Within a mean-field microkinetic model on optB88-vdW//rev-vdW-DF2 (worse than guessing on published processes), thermal ALD of Ir on Ir(111) from Ir(CH2CHCHCH2)Cp, then O2, then NH3 (doses: 10 Pa for 2 s then 100 Pa for 10 s then 100 Pa for 10 s, with 5 s purges) (remark: this model missed its lab check; the model has no sink for the precursor's carbon, so any that stays limits growth) is found to have a T_low of the atomic layer deposition window, scanned from 50 to 400 °C of 275 °C.

Within a mean-field microkinetic model on r²SCAN+rVV10//rev-vdW-DF2 (worse than guessing on published processes), thermal ALD of Rh on Rh(111) from Rh(Me-amd)(CO)2, then CH3CH2I, then H2 (doses: 10 Pa for 2 s then 100 Pa for 10 s then 100 Pa for 10 s, with 5 s purges, Me-amd: N,N'-dimethylacetamidinate) (remark: this model missed its lab check; the model has no sink for the precursor's carbon, so any that stays limits growth; the slab's lower magnetic state isn't used) is found to have a T_low of the atomic layer deposition window, scanned from 50 to 400 °C of 300 °C.

Within a mean-field microkinetic model on rev-vdW-DF2 (worse than guessing on published processes), thermal ALD of TaN on N-terminated ε-TaN(10-11) from TaF5, then H2, then NH3 (doses: 10 Pa for 2 s then 100 Pa for 10 s then 100 Pa for 10 s, with 5 s purges) (remark: this model missed its lab check; the model lacks some of a nitride's states, so a lack of growth may be false; by-products leave only because the model's crowding weakens their binding; a dose's limit may be the assumed depth at some temperatures) is found to have a T_low of the atomic layer deposition window, scanned from 50 to 400 °C of 325 °C and a high-temperature end of the ALD window for a scan from 50 to 400 °C of 400 °C.

thermal Ru ALD (precursor: Ru(DMPD)2, reactant gas: O3, substrate: Ru(0001)) (doses: 10 Pa for 2 s then 100 Pa for 10 s, with 5 s purges, dmpd: 2,4-dimethylpentadienyl) was studied in a mean-field microkinetic model on r²SCAN+rVV10//rev-vdW-DF2 (worse than guessing on published processes) (remark: this model missed its lab check; the model has no sink for the precursor's carbon, so any that stays limits growth), where its T_low of the atomic layer deposition window, scanned from 50 to 400 °C equals 325 °C.

Within a mean-field microkinetic model on RPBE//rev-vdW-DF2 (worse than guessing on published processes), Mo thermal ALD process Mo(CH2CHCHCH2)3/O2/CH3OH on Mo(110) (doses: 10 Pa for 2 s then 100 Pa for 10 s then 100 Pa for 10 s, with 5 s purges) (remark: this model missed its lab check; the precursor already loosens a ligand as it lands; the model has no sink for the precursor's carbon, so any that stays limits growth; saturation is unsure, as dense layers rebuild the surface) is found to have a T_low of the atomic layer deposition window, scanned from 50 to 400 °C of 150 °C.

Within a mean-field microkinetic model on optB88-vdW//rev-vdW-DF2 (worse than guessing on published processes), RhSi growth on the Si-terminated (011) surface of MnP-type RhSi (lattice parameters b < a < c) by thermal ALD with RhH(PF3)4 first and SiH2Cl2 second (doses: 10 Pa for 2 s then 100 Pa for 10 s, with 5 s purges) (remark: this model missed its lab check; growth from the precursor alone may be false) is found to have a T_low of the atomic layer deposition window, scanned from 50 to 400 °C of 225 °C and a high-temperature end of the ALD window for a scan from 50 to 400 °C of 300 °C.

thermal ALD of NiAl on Al/Ni-terminated NiAl(110) from Ni(CH2CHCH2)2, then Al(N(CH3)2)3, then H2 (doses: 10 Pa for 2 s then 100 Pa for 10 s then 100 Pa for 10 s, with 5 s purges) was studied in a mean-field microkinetic model on r²SCAN+rVV10//rev-vdW-DF2 (worse than guessing on published processes) (remark: this model missed its lab check; growth from the precursor alone may be false; the model has no sink for the precursor's carbon, so any that stays limits growth), where its T_low of the atomic layer deposition window, scanned from 50 to 400 °C equals 300 °C.

AB-type thermal ALD of PtSi (A = Pt(CH2CHCH2)2, B = SiH4) on Si-terminated PtSi(011) (cell axes b < a < c) (doses: 10 Pa for 2 s then 100 Pa for 10 s, with 5 s purges) was studied in a mean-field microkinetic model on optB88-vdW//rev-vdW-DF2 (worse than guessing on published processes) (remark: this model missed its lab check; growth from the precursor alone may be false; the model has no sink for the precursor's carbon, so any that stays limits growth; saturation is unsure, as dense layers rebuild the surface; a dose's limit may be the assumed depth at some temperatures), where its T_low of the atomic layer deposition window, scanned from 50 to 400 °C equals 125 °C.

thermal ALD, film: MoSi2, starting surface: tetragonal MoSi2(112), Si-terminated, pulse sequence: MoI4, Si3H8 (doses: 10 Pa for 2 s then 100 Pa for 10 s, with 5 s purges) was studied in a mean-field microkinetic model on optB88-vdW//rev-vdW-DF2 (worse than guessing on published processes) (remark: this model missed its lab check; growth from the precursor alone may be false; some by-products' volatility is assumed; saturation is unsure, as dense layers rebuild the surface; a dose's limit may be the assumed depth at some temperatures), where its T_low of the atomic layer deposition window, scanned from 50 to 400 °C equals 200 °C and its high-temperature end of the ALD window for a scan from 50 to 400 °C equals 375 °C.

thermally activated atomic layer deposition of NiSi on (111)-oriented, Ni/Si-terminated NiSi via alternating pulses of Ni(tmeda)Cl2 (first) and Si2H6 (second) (doses: 10 Pa for 2 s then 100 Pa for 10 s, with 5 s purges, tmeda: tetramethylethylenediamine) was studied in a mean-field microkinetic model on rev-vdW-DF2 (worse than guessing on published processes) (remark: this model missed its lab check; growth from the precursor alone may be false; the model has no sink for the precursor's carbon, so any that stays limits growth; some by-products' volatility is assumed; rests on which adsorbates are assumed to crowd each other), where its T_low of the atomic layer deposition window, scanned from 50 to 400 °C equals 125 °C.

Within a mean-field microkinetic model on rev-vdW-DF2 (worse than guessing on published processes), ABC-type thermal ALD of Ni2Si (A = Ni(PF3)4, B = SiHCl3, C = H2) on the Ni-terminated δ-Ni2Si(100) surface in the b < a < c cell setting (doses: 10 Pa for 2 s then 100 Pa for 10 s then 100 Pa for 10 s, with 5 s purges) (remark: this model missed its lab check; growth from the precursor alone may be false; rests on which adsorbates are assumed to crowd each other; the precursor may go on decomposing, so the real window may end far lower; near this end, growth that counts as self-limited may still rise with the dose) is found to have a T_low of the atomic layer deposition window, scanned from 50 to 400 °C of 125 °C and a high-temperature end of the ALD window for a scan from 50 to 400 °C of 125 °C.

Within a mean-field microkinetic model on optB88-vdW//rev-vdW-DF2 (worse than guessing on published processes), the TaSi2 film grown by thermal ALD from sequential TaI5 and Si3H8 exposures, in that order, on Si-terminated TaSi2(10-12) (doses: 10 Pa for 2 s then 100 Pa for 10 s, with 5 s purges) (remark: this model missed its lab check; growth from the precursor alone may be false; saturation is unsure, as dense layers rebuild the surface; near this end, the outcome rests on a by-product's vapour pressure, which is very unsure) is found to have a T_low of the atomic layer deposition window, scanned from 50 to 400 °C of 225 °C and a high-temperature end of the ALD window for a scan from 50 to 400 °C of 250 °C.